Computed values

M-phase (P21/c) ZrO2 (-111) film with 2 layers of metal ions and vacuum on both sides, O → 2 F substitution, 4 per 44 Å² on each side
functional: r²SCAN+rVV10
remark: not checked against measurements; it may have no barrier to the lower form; only metastable
in-plane cation–anion polar displacement magnitude δ_∥ at the film center: 0.020 Å
magnitude of the out-of-plane cation–anion polar displacement at the film center: 0.021 Å

cuprite (dicopper oxide), complex of a N-for-O substitution and a N-for-O substitution (N_{O}–N_{O}), charge state -1, D_2d symmetry
functional: HSE06 at r²SCAN's lattice
average N–Cu distance over 4 neighbors for the second of the defect's two N atoms: 1.807 Å
interatomic distance d_N–Cu averaged over 4 Cu atoms adjacent to one member of the defect's N pair: 1.806 Å

amorphous In-Zn oxide (In:Zn = 1:2), In atom (neighbours O at 2.17, 2.19, 2.20, 2.21, 2.23 and 2.32 Å; nearest metal Zn at 3.09 Å; 6.02 Å from the defect) at an O vacancy (charge +1; the missing O was bonded to 1 In and 3 Zn; nearest metals In at 2.2 Å, Zn at 2.4 Å, Zn at 2.5 Å, Zn at 2.6 Å and Zn at 3.3 Å)
functional: LAK on r²SCAN geometries
remark: not checked against measurements; a learned potential made the glass; the structure isn't a minimum in HSE06; it may ionize in a larger cell; the isotropic part lacks core polarization; this form is never the stable one in HSE06
A_iso(¹¹⁵In): 23.8 MHz
principal hyperfine parameter A_ii of ¹¹⁵In (smallest in magnitude): 22.4 MHz
intermediate-magnitude principal value of the ¹¹⁵In hyperfine tensor: 22.5 MHz
¹¹⁵In hyperfine coupling tensor principal component (largest in magnitude): 26.5 MHz

interstitial F in amorphous In-Ga oxide (In:Ga = 1:5), at a site where it rests at charge -1 as a fluoride ion, with F bonded to Ga at 1.95 Å, In at 2.28 Å, Fermi level at the conduction band minimum, against ½F2
functional: HISS
remark: a learned potential made the glass; not checked against measurements; one site in one model
formation energy in charge state -1: -4.14 eV

hydroxylated (-111) face of monoclinic-phase HfO2 bearing 2.3 terminal and 2.3 bridging OH groups per square nanometer, surface O atom (bonded to 3 Hf, and to W of the adsorbate; 1.1 Å below the adsorbate-free surface's top heavy atom) beside the adsorbed product of the step O-H* + WF6 → O-WF5* + HF, θ = 0.76 nm⁻²
functional: r²SCAN ΔSCF on r²SCAN+rVV10 geometries
remark: its lab check passed, but had no case like this; the product may have lower forms
O 1s binding energy (referenced to the vacuum level of the adsorbate-free surface, calibrated to one measured line): 536.13 eV
O 1s binding energy shift relative to the substrate peak: 0.93 eV
initial-state term of ΔE_B(O 1s) relative to the substrate line: 0.75 eV
final-state component of the O 1s CLS (referenced to the substrate line): 0.18 eV

Mg on Ti's site in amorphous TiSi, mean over sites
functional: PBEsol on r²SCAN geometries
remark: not checked against measurements; a learned potential made the glass
formation energy of the substitutional atom, bulk Mg and Ti references: 1.35 eV

gas-phase ion-pair formation e⁻ + BuPO3H2 → CH2CH2P(O)(OH)2⁻ (rearranged) + C2H5⁺ + e⁻, parent molecule: butylphosphonic acid
functional: ωB97M-V//ωB97X-D3(BJ)
remark: not checked against measurements
thermodynamic threshold energy at 0 K: 8.31 eV

zincblende GeSi, Mg-for-Ge substitution (Mg_{Ge}), ordered host lattice, charge-neutral defect, N↑ − N↓ = 2
functional: r²SCAN + T-matrix and Boltzmann transport
remark: this method missed its lab check; leaves out scattering by the defect's spin or reorientation; the change in the bonds probably reaches beyond the atoms calculated; rough, as its electronic state depends on the k-points; the real, disordered material conducts heat much less well; sensitive to a small gap between the defect's levels
lattice thermal conductivity at room temperature for a defect concentration of 1 × 10¹⁷ cm⁻³: 127 W/m-K
κ_L at room temperature with 1 × 10¹⁸ defects/cm³: 123 W/m-K
phonon thermal conductivity at room temperature and a defect density of 1 × 10¹⁹ cm⁻³: 94.8 W/m-K
lattice thermal conductivity (LTC) with 1 × 10^20 defects/cm^3 at room temperature: 43.1 W/m-K
lattice thermal conductivity at room temperature for a defect concentration of 1 × 10²¹ cm⁻³: 14.1 W/m-K

V_O + 2 H near the a-SiO2/a-InGaZnO4 interface, depth in a-InGaZnO4 = 6.4 Å, relative to interface 1
functional: HISS
remark: one site in one model; one charge is only metastable; the passivant doesn't stay bonded at the defect; includes a wider rearrangement of the stack; an unsure charge correction; its depth differs with its charge; the same calculation in HSE06 missed its lab check
Fermi level above the amorphous InGaZnO4 VBM at which charge states +4 and +3 have equal formation energy: 4.93 eV

ZnInGaO4 (IGZO) [R3m, No. 160], Hf-for-Ga substitution (Hf_{Ga}), ordered model, q = +1
functional: HSE06
remark: its small supercell probably lowers the symmetry
Hf–O distance to the 3 nearest O neighbors: 1.97 Å
radial force constant k_r between Hf and each of its 3 nearest O neighbours: 15.8 eV/Å²
d(Hf–O) for the 4th–5th nearest O atoms: 2.04 Å
radial spring constant between hafnium and the 4th to 5th closest oxygen atoms: 8.1 eV/Å²

the gas-phase abstraction WBr5 + CH3 → WBr4 + CH3Br
functional: PBE0-D3(BJ)//ωB97X-D3(BJ)
remark: the same calculation in ωB97M-V missed its lab check on activation energies; strong spin-orbit coupling is left out
enthalpic barrier at 298 K from infinitely separated reactants along the triplet reaction path: -10.3 kJ mol⁻¹

gaseous TiOF, name: fluorooxotitanium
functional: CCSD(T)//ωB97X-D3(BJ)
remark: not checked against measurements
IE_v: 8.19 eV
adiabatic IE: 7.65 eV
vertical first electron affinity: 1.32 eV